DFT results

monoclinic hafnium(IV) oxide, tin replacing hafnium paired with tungsten replacing hafnium, charge -1, spin 1/2, about C1 symmetry, nucleus: O with 1 W at 2.12 Å, 2 Hf at 2.14 to 2.21 Å and 1 Sn at 2.38 Å, 2.12 Å from the atom with the most spin; r2SCAN on HSE06 geometries (remark: this charge is never the stable one; may be spin-contaminated); ¹⁷O quadrupole coupling constant: -1.60 MHz; ∫(ρ↑ − ρ↓) dV over the atom's Voronoi cell: -0.019 electrons
ordered Hf₀.₅Zr₀.₅O₂ (space group Pc), magnesium replacing hafnium paired with tantalum replacing hafnium, polar orthorhombic phase, Hf and Zr in alternate (001) planes, charge -2, spin 1/2, about C1 symmetry, nucleus: O with 1 Ta at 2.01 Å and 2 Zr at 2.07 to 2.15 Å, 2.01 Å from the atom with the most spin; DD-PBE0 on HSE06 geometries (remark: the sign means little, as η is near 1); ¹⁷O quadrupole coupling constant: 1.14 MHz
corundum (aluminum(III) oxide), beryllium replacing aluminum, charge +1, spin 1, about C1 symmetry, nucleus: O with 3 Al at 1.89 to 1.98 Å, with the most spin, mean of 2 alike; r2SCAN on HSE06 geometries; ¹⁷O quadrupole coupling constant: -10.7 MHz; ∫(ρ↑ − ρ↓) dV over the atom's Voronoi cell: 0.686 electrons
monoclinic gallium sesquioxide, magnesium replacing gallium paired with magnesium replacing gallium, charge 0, spin 1, on the Ga site with 4 O at a mean 1.84 Å and the Ga site with 6 O at a mean 2.00 Å, about C1 symmetry, nucleus: O with 1 Ga at 1.88 Å and 2 Mg at 1.97 to 2.08 Å, with the most spin; r2SCAN on HSE06 geometries; ¹⁷O quadrupole coupling constant: -10.7 MHz; ∫(ρ↑ − ρ↓) dV over the atom's Voronoi cell: 0.704 electrons
m-zirconium(IV) oxide, scandium replacing zirconium paired with yttrium replacing zirconium, charge -1, spin 1/2, about C1 symmetry, nucleus: O with 2 Zr at 2.00 to 2.12 Å and 1 Y at 2.17 Å, 2.9 Å from the atom with the most spin; r2SCAN on HSE06 geometries (remark: this charge is never the stable one); ¹⁷O quadrupole coupling constant: -1.01 MHz; ∫(ρ↑ − ρ↓) dV over the atom's Voronoi cell: 0.037 electrons
cubic yttrium sesquioxide (space group Ia-3), germanium replacing yttrium paired with silicon replacing yttrium, charge +1, spin 1/2, on the Y site with 6 O at a mean 2.28 Å and the Y site with 6 O at a mean 2.28 Å, about C1 symmetry, nucleus: O with 1 Ge at 1.85 Å and 3 Y at 2.36 to 2.48 Å, 1.85 Å from the atom with the most spin; r2SCAN on HSE06 geometries (remark: this charge is never the stable one); ¹⁷O quadrupole coupling constant: -4.87 MHz; ∫(ρ↑ − ρ↓) dV over the atom's Voronoi cell: 0.055 electrons